DFT results

[HSE06] single O2 molecule in an interstitial position in amorphous Ga2O3, site beside a cavity, triplet O2 when q = 0, no metal–O bond at either end (remark: a learned potential made the glass; not checked against measurements, and a related check on crystals missed; one site in one model): (0/2−) thermodynamic transition level below the conduction band edge = 1.10 eV, (0/1−) thermodynamic transition level below the conduction band edge = 0.35 eV, (1−/2−) thermodynamic transition level below the conduction band edge = 1.86 eV
[transition-state theory with Eckart tunneling on CCSD(T)//ωB97X-D3(BJ)] ligand-exchange pathway from TiF4 + SiH2Cl2 to TiHF3 + SiHCl2F in the gas phase (remark: not checked against measurements; its basis overbinds saddles with such heavy atoms, so the barrier is probably too low): log10 of the high-pressure-limit rate constant (cm³ molecule⁻¹ s⁻¹) at 100 °C = -27.4, log10 of the high-pressure-limit rate constant (cm³ molecule⁻¹ s⁻¹) at 200 °C = -24.6, log10 of the high-pressure-limit rate constant (cm³ molecule⁻¹ s⁻¹) at 300 °C = -22.8, log10 of the high-pressure-limit rate constant (cm³ molecule⁻¹ s⁻¹) at 400 °C = -21.6
[HSE06 on r2SCAN geometries] amorphous In-Ga-Zn oxide (In:Ga:Zn = 10:1:1), Ga atom (bonded to 5 O; 3.67 Å from the defect) at interstitial H (charge -1; as H on metal; nearest metals Zn at 1.8 Å, In at 2.0 Å, In at 2.1 Å, Zn at 3.2 Å and In at 3.3 Å) (remark: such values missed their lab check; a learned potential made the glass; usually not the lowest form at this charge): ⁷¹Ga NMR quadrupolar coupling parameter C_Q = 7.0 MHz
[r2SCAN+rVV10] Co(0001) (clean surface), surface Co atom (bonded to H and 9 Co, and to Ge of the adsorbate; 0.1 Å above the adsorbate-free surface's top heavy atom; one of 3 alike) beside reacted GeH4 (split into GeH (on Co) and 3 × H (on Co)), surface coverage 1.19 nm⁻² (remark: other products may be lower): interatomic distance between bonded Co and H atoms = 1.69 Å, shortest Co–Co bond length = 2.45 Å, longest Co-Co bond distance = 2.53 Å, bond length between surface Co and adsorbate Ge = 2.30 Å
[DLPNO-CCSD(T)/CBS//B3LYP-D4 plus ωB97M-V/SMD solvation with no outer waters] aqueous speciation reaction [TaO(OH)3(H2O)2] + C3H7NO2 = [TaO(C3H7NO2)(OH)3(H2O)] + H2O, ligand, in any protonation state: L-alaninate (remark: not checked against measurements, and ωB97M-V/SMD's mean absolute error on binding constants is 8.1 log units): log Keq at 25 °C = 3.4
[LAK on r2SCAN geometries] amorphous Ga-Zn oxide (Ga:Zn = 1:5), Zn atom (bonded to 4 O; 2.60 Å from the defect) at interstitial H (charge +1; as a hydroxyl; nearest metals Zn at 2.4 Å, Zn at 2.6 Å, Zn at 2.6 Å, Zn at 3.0 Å and Ga at 3.0 Å) (remark: such values missed their lab check; a learned potential made the glass): ⁶⁷Zn NQCC (C_Q) = -24.2 MHz
[PBEsol + Boltzmann transport with a constant mean free path] YPtSi [Pnma, No. 62], DFT-r2SCAN optimised structure, b0 < a0 < c0 (remark: the same calculation in r2SCAN missed its lab check; so anisotropic that a polycrystal's value can lie far from the mean): apparent carrier concentration from the magnitude of the mean Hall coefficient at 295 K = 3.20 ×10²² cm⁻³, Hall mobility at 295 K divided by the mean free path in nm = 1.19 cm²/Vs
[LAK on r2SCAN geometries] amorphous In-Ga-Zn oxide (In:Ga:Zn = 2:1:3), In atom (bonded to 5 O; 3.95 Å from the defect) at an O vacancy (charge +2; the missing O was bonded to 1 In, 1 Ga and 2 Zn; nearest metals Zn at 1.8 Å, In at 2.1 Å, Zn at 2.5 Å, Ga at 2.7 Å and Zn at 3.1 Å) (remark: such values missed their lab check, which had only other elements; a learned potential made the glass; includes a lasting rearrangement of the glass): C_Q(¹¹⁵In) = -107 MHz
[PBE0-D3(BJ)//ωB97X-D3(BJ)] gas-phase dissociative electron attachment e⁻ + TiMeCl → TiCl⁻ + CH3 (remark: not checked against measurements): thermochemical reaction threshold ΔE(0 K) = 1.67 eV
[ωB97M-V//PBE0-D3(BJ)] gas-phase reaction Al(CH3CH(CH2)CH3)2(N(CH3)2) → AlH(CH3CH(CH2)CH3)(N(CH3)2) + CH3C(CH2)CH3 (remark: this method missed its lab check on main-group barriers): ΔH‡ at 298 K for one step = 134.5 kJ mol⁻¹
[r2SCAN+rVV10] AsH3 on Ir(111) precovered with 0.25 ML O in fcc sites, (2×2) cell, molecularly adsorbed at 0.98 per nm²: q_ads (Bader, net) = 0.42 e, adsorbate-induced work function change = -0.86 eV
[r2SCAN+rVV10//rev-vdW-DF2] surface reaction H2O* → OH* + H* on the Al-terminated γ-TiAl(110) surface (remark: the same calculation in rev-vdW-DF2 missed its lab check; the slab's lower magnetic state isn't used): ETS − EIS, with the adsorbed reactant as initial state = 0.40 eV, transition-state energy relative to the gas-phase reactant = -0.24 eV
[r²SCAN] N occupying the oxygen site in amorphous 1:3:2 In-Ga-Zn oxide, at an O site with original Ga–O bond lengths of 1.87, 1.87 and 1.88 Å, EF at the CBM, referenced to ½N2 and ½O2 (remark: a learned potential made the glass; not checked against measurements, and a related check on crystals missed; a single hole may be bound too weakly; one site in one model): energy required to form the defect in charge state 0 = 4.41 eV
[LAK on r2SCAN geometries] amorphous InGaZnO4, O atom (bonded to 1 In and 2 Ga; 2.51 Å from the defect) at an O vacancy (charge 0; the missing O was bonded to 3 In and 1 Ga; nearest metals In at 1.9 Å, In at 2.0 Å, In at 2.5 Å, Ga at 2.5 Å and Ga at 2.9 Å) (remark: such values missed their lab check; a learned potential made the glass): ¹⁷O NMR quadrupolar coupling parameter C_Q = -3.99 MHz
[r2SCAN + a Boltzmann-Landauer line model] a polycrystalline fcc Rh interconnect line with no liner, trench twice as deep as wide, 295 K, diffuse walls, grains as long as the conductor is wide (remark: not checked against measurements; some of the line model's inputs missed their lab checks; the comparison may favor copper; the functionals differ widely on the bulk resistivity): R/R_Cu for a Cu reference with 1 nm liner at 10 nm trench width = 0.867, R/R_Cu for a Cu reference with 1 nm liner at 20 nm trench width = 1.28, R/R_Cu for a Cu reference with 1 nm liner at 50 nm trench width = 1.82
[scalar-relativistic MP2] pair of neutral Ar and Sr atoms in vacuum, ΔE = E_pair − ΣE_atom, lowest electronic state identified (remark: not checked against measurements): interaction energy ΔE_int at 0.9 Å = 209.5 eV, interaction energy ΔE_int at 1 Å = 141.9 eV, interaction energy ΔE_int at 1.2 Å = 70.27 eV, interaction energy ΔE_int at 1.3 Å = 49.90 eV, interaction energy ΔE_int at 1.4 Å = 35.76 eV, interaction energy ΔE_int at 1.5 Å = 25.79 eV
[HSE06 + Boltzmann transport with a constant mean free path] Y3Ni4B4C3 [I4/mmm], r2SCAN structure (remark: the same calculation in r2SCAN missed its lab check): apparent carrier concentration from the magnitude of the mean Hall coefficient at 295 K = 1.14 ×10²² cm⁻³, Hall mobility at 295 K divided by the mean free path in nm = 2.61 cm²/Vs
[transition-state theory on ωB97M-V//r2SCAN+rVV10] amorphous SiO2 with 4.1 OH per nm², reaction [C5H13O2Si]* + Ru(chd)(CO)3 → [C5H13O2Si]Ru(chd)(CO)2* + CO (Ru(chd)(CO)3 = tricarbonyl(1,3-cyclohexadiene)ruthenium) at a full inhibitor layer of trimethoxy(propyl)silane (bound by Si(nPr)(OMe)3 + H* → SiC5H13O2* + CH4O; 2.8 per nm²), less one molecule per cell,, 1.45 nm² cell, gas at 10 Pa (remark: not checked against measurements; an unconfirmed saddle; one patch of a glass that a learned potential made; the separated products may be too high; the slab has a lower form; with estimated vibrations): log10 of the net rate per site in s⁻¹ at 150 °C, ignoring competing reactions = -13.6, log10 of the net rate per site in s⁻¹ at 250 °C, ignoring competing reactions = -11.3, log10 of the net rate per site in s⁻¹ at 350 °C, ignoring competing reactions = -9.8
[r²SCAN] Cu solute diffusion along the fcc-Au Σ7 (321)/[-111] symmetric tilt GB (remark: this method missed its lab check; may depend on the cell's width): change in diffusion activation energy from bulk to boundary (direction of lowest activation energy) = -0.17 eV, effective boundary activation energy with segregation, Qgb + E_seg, minus the bulk activation energy (lowest-Q direction) = -0.27 eV
[r2SCAN+rVV10] F-terminated Si(100)-(2×1) (one F per dimer atom), etch step (*O)(*Si)(*SiF)SiF + HF(g) → (*O)(*SiF)SiF2 + *SiH (HF breaking the Si-Si back bond; O inserted in one of its back bonds), 1.18 nm² supercell: out-of-plane dipole change per cell at the transition state (relative to the surface before reaction, positive outwards) = 0.12 e Å, net charge on the reacting F atom at the transition state from Hirshfeld population analysis = -0.03 e, net charge on the reacting H atom at the transition state from Hirshfeld population analysis = 0.13 e, change in outward dipole moment per cell from the initial surface to the adsorbed products = 0.03 e Å
[LAK on r2SCAN geometries] amorphous Ga-Zn mixed oxide with a molar Ga-to-Zn ratio of 1:1, O atom (bonded to 4 Ga; 3.07 Å from the defect) at an O vacancy (charge 0; the missing O was bonded to 1 Ga and 2 Zn; nearest metals Ga at 1.4 Å, Zn at 1.6 Å, Zn at 2.2 Å, Ga at 3.1 Å and Ga at 3.5 Å) (remark: such values missed their lab check; a learned potential made the glass): ¹⁷O NMR quadrupolar coupling parameter C_Q = 2.91 MHz
[r2SCAN (VASP)] GaAs [F-43m, No. 216], Sn substituting for As at the (111) coherent twin boundary, rotational twin, charge state -1 (remark: not checked against measurements; uncertain by about 0.005 eV from the potential step across the fault): dopant segregation energy at the site closest to the fault plane, taken from the side of the polar fault with the lower dopant energy, negative values meaning segregation is favored = -0.013 eV
[rev-vdW-DF2] Sn_Pt in Pt(111) (site depth 2.3 Å): Δz of Sn from the topmost clean-surface atoms (positive outward) = -2.15 Å, shift of Sn from its lattice site = 0.16 Å, closest tin–platinum contact distance = 2.77 Å, Bader charge of the tin atom = 1.23 e, greatest distance moved by a host atom = 0.10 Å
[r2SCAN+rVV10] 3-atom Ru cluster on bare bixbyite In2O3(111), lowest-energy motif found, surface reactions not excluded (remark: this method missed its lab check; it reacts with the surface, and a lower structure may well be missing): energy gain per atom on clustering of isolated adatoms (positive if clustering is favorable) = 0.92 eV, formation energy per atom with respect to bulk metal = 2.10 eV, binding energy per atom relative to free atoms (positive = bound) = 4.57 eV